Crystal & System & Theory & Remark & Result \\
\hline
Al-terminated CsCl-type RuAl(100) with 7.7 O atoms per nm², deposited at random and annealed & 2 structures sampled and averaged, surface repeat unit of 142 Å² & r2SCAN & - & mean Al-O bond length at the interface with the substrate, added-atom bonds only 1.83 Å; mean Ru-O bond length at the interface with the substrate, added-atom bonds only 2.37 Å \\
CsCl-type RhAl(110) with 4.0 O atoms/nm², randomly deposited and annealed & 2 structures sampled and averaged, surface repeat unit of 100 Å² & r2SCAN & - & mean Al-O bond length at the interface with the substrate, added-atom bonds only 1.77 Å; mean Rh-O bond length at the interface with the substrate, added-atom bonds only 2.25 Å \\
D019 Al3Y(0001) with 8.0 O atoms per nm², deposited at random and annealed & 2 structures sampled and averaged, surface repeat unit of 137 Å² & r2SCAN & - & mean Al-O bond length at the interface with the substrate, added-atom bonds only 1.81 Å; mean Y-O bond length at the interface with the substrate, added-atom bonds only 2.27 Å \\
D513 Cu2Al3(11-20) with 7.8 O atoms per nm², deposited at random and annealed & mean of 2 samples, 142 Å² surface cell & r2SCAN & - & mean Al-O bond length at the interface with the substrate, added-atom bonds only 1.76 Å; mean Cu-O bond length at the interface with the substrate, added-atom bonds only 2.08 Å \\
Al-terminated θ-CuAl2(001) under a thin melt-quenched SiO2 layer & layer areal density 40 atoms/nm², average of 2 samples, 144 Å² in-plane cell & r2SCAN & a learned potential made the layer & mean Al-O bond length at the interface with the substrate, added-atom bonds only 1.82 Å; mean Al-Si bond length at the interface with the substrate, added-atom bonds only 2.54 Å \\
Al-terminated CsCl-type NiAl(111) with 15.6 O atoms per nm², deposited at random and annealed & 2 structures sampled and averaged, surface repeat unit of 128 Å² & r2SCAN & - & mean Al-O bond length at the interface with the substrate, added-atom bonds only 1.79 Å; mean Ni-O bond length at the interface with the substrate, added-atom bonds only 2.03 Å \\
RuAl(110) substrate with the CsCl-type structure and a thin melt-quenched SiO$_2$ coating & layer areal density 39 atoms/nm², average of 2 samples, 101 Å² in-plane cell & r2SCAN & a learned potential made the layer & mean Al-O bond length at the interface with the substrate, added-atom bonds only 1.97 Å; mean Ru-O bond length at the interface with the substrate, added-atom bonds only 2.30 Å; mean Ru-Si bond length at the interface with the substrate, added-atom bonds only 2.63 Å \\
Al-terminated L12 Al3Sc(100) under a thin melt-quenched SiO2 layer & layer areal density 38 atoms/nm², average of 2 samples, 134 Å² in-plane cell & r2SCAN & a learned potential made the layer & mean Al-O bond length at the interface with the substrate, added-atom bonds only 1.88 Å \\